Calculated properties

* ZrCp(NMe2)3 adsorbed on the bare W(110) surface, molecular adsorption, coverage 0.88 nm⁻²: r²SCAN+rVV10 (remark: partly dissociated, with a bond stretched by over 18%) maximum change in C–C bond length upon adsorption 0.130 angstrom